Simulation summary

r²SCAN with HSE06 band edges gives interstitial Cl in CuAlCl4 (P-42c) (remark: further charges may be stable) a transition level ε(0/-) measured from the VBM of 2.09 eV and a transition level ε(0/-) measured down from the CBM of 2.40 eV.
DFT (r2SCAN) predicts that the Nb_Mo–V_Mo complex in 2H-MoS2 (P63/mmc, no. 194) has a transition level ε(0/-) measured from the VBM of -0.11 eV and a transition level ε(-/2-) measured from the VBM of 0.44 eV.
hybrid DFT (HSE06) predicts that the point defect H_i in rhombohedral SrC2O2N2 (R3c, no. 161) has a transition level ε(+/-) measured from the VBM of 3.44 eV and a transition level ε(+/-) measured down from the CBM of 1.94 eV.
hybrid DFT (HSE06) predicts that S on Zn's site in MgZn3S4 (I-42m) (site 4d at 0 0.5 0.25) (remark: further charges may be stable) has a transition level ε(2+/+) measured from the VBM of 0.38 eV, a transition level ε(2+/+) measured down from the CBM of 3.23 eV, a transition level ε(+/0) measured from the VBM of 0.67 eV, a transition level ε(+/0) measured down from the CBM of 2.95 eV, a transition level ε(0/-) measured from the VBM of 1.99 eV and a transition level ε(0/-) measured down from the CBM of 1.62 eV.
hybrid DFT (HSE06) gives the point defect Cu_Ca in hexagonal CuCaAs (P63/mmc, no. 194) a transition level ε(0/-) measured from the VBM of 0.00 eV and a transition level ε(0/-) measured down from the CBM of 0.52 eV.
DD-RSH-CAM gives the point defect Si_Sn in hexagonal SnBaSi3O9 (P-6c2, no. 188) a transition level ε(+/0) measured from the VBM of 2.17 eV and a transition level ε(+/0) measured down from the CBM of 6.14 eV.
hybrid DFT (HSE06) predicts that Se on Al's site in Al2Se3 (Cc) (site 4a at 0.03 0.25 0.5) has a transition level ε(-/2-) measured from the VBM of 2.08 eV, a transition level ε(-/2-) measured down from the CBM of 0.89 eV, a transition level ε(2-/3-) measured from the VBM of 2.26 eV and a transition level ε(2-/3-) measured down from the CBM of 0.71 eV.
r²SCAN with HSE06 band edges predicts that the point defect H_i in monoclinic Pb4O8BP (P21/c, no. 14) has a transition level ε(+/-) measured from the VBM of 2.55 eV and a transition level ε(+/-) measured down from the CBM of 1.36 eV.